the aqueous reaction HF + Si(NH2)(NHSiH3)3 → SiH3(NH2) + SiF(NH2)(NHSiH3)2, undissociated molecules at 1 mol/L in pure water, no explicit solvent
functional: ωB97M-V/SMD//B3LYP-D4
remark: checked against only a few measurements; the continuum hydrates HF too weakly
change in Gibbs energy on reaction at 25 °C: -82.4 kJ mol⁻¹
Δ_rE (electronic): -71.7 kJ mol⁻¹